[HSE] CaIrSn (P31m), arsenic-for-tin substitution (As_Sn), substituted fraction x = 1/9: D(E) averaged from about 0.4 eV below to about 0.4 eV above EF = 0.340 states/eV per atom
[GGA-PBEsol] iron tetraboride (FeB4) (P6_3/mmc), (10-10) facet, film 9.9 angstroms in thickness: WF = 5.22 eV
[GGA-PBEsol] InAl3N2P2 (Pm): calculated electronic gap between occupied and empty levels = 0.000 eV
[evGW0@r2SCAN] Zn2NI (Pnma): calculated widest band gap in the vicinity of the Fermi level = 3.262 eV, calculated electronic gap between occupied and empty levels = 3.262 eV
[optPBE-vdW] Y6Ni2LiCu3Al6 (P-6) (remark: doubtful: it includes the strain energy of another functional's geometry): mixing energy relative to Y3NiCu2Al3 and Y3NiLi2Al3 in the P-62m structure = 2.665 meV atom⁻¹
[r²SCAN] Ti3TaGa2C2 (P3m1), nitrogen-for-carbon substitution (N_C) (next to 6 Ti), substituted fraction x = 1/8: substitutional energy = -2.00 eV
[r²SCAN] Hf2ZrIrN (Cmcm): unit-cell edge length a = 3.263 angstrom, cell parameter along the b axis = 11.48 angstrom, length of lattice vector c = 8.828 angstrom
[HSE] In2SnBi2 (C2/m), magnesium-for-indium substitution (Mg_In) (2-fold site), substituted fraction x = 1/12: substitutional energy = -0.19 eV
[r²SCAN] CuI2Br (P2_1/m): incompressibility = 15 GPa
[HSE] Ti4Nb2CN5(100) slab (C2/m), film 4.5 angstroms in thickness: calculated band gap Eg = 0.00 eV
[SevenNet-l3i5 (machine-learned potential)] C15 NbCo2 (Fd-3m), beryllium-for-cobalt substitution (Be_Co), substituted fraction x = 1/16: substitutional energy = -0.46 eV
[HSE] YbCuBi(10-10) slab (P6_3mc), film 11.9 angstroms in thickness (remark: doubtful: it includes the strain energy of another functional's geometry): γ_surf = 0.94 J/m²
[r2SCAN+D3(BJ)-ATM+SOC] KSrSb(10-10) slab (P6_3/mmc), film 5.0 angstroms in thickness: ionisation energy = 3.34 eV
[HSE] ordered Sr0.5Ca0.5O2 (C2/m): shortest interatomic distance = 1.466 angstrom
[r²SCAN] Ba2Sr8Mg(110) slab (C2/m), film 6.1 angstroms in thickness: D(E) averaged from about 0.2 eV below to about 0.2 eV above EF = 1.457 states/eV per atom
[r2SCAN+SOC] alpha-VIr(100) slab, film 8.6 angstroms in thickness: WF = 4.63 eV